formula & system & functional & remark & shortest bond length Ta-N [Å] & longest bond length Ta-N [Å] & bond length Ta-N (to the adsorbate) [Å] \\
\hline
uncovered, distorted (100) face of TaN in its cubic phase & surface Ta atom (bonded to 5 N, and to N of the adsorbate; 0.5 Å below the adsorbate-free surface's top heavy atom) beside intact adsorbed N2, coverage 0.65 per nm² & r2SCAN+rVV10 & the thin slab distorts; the surface is metastable, as it has a lower form & 2.25 & 2.33 & 2.01 \\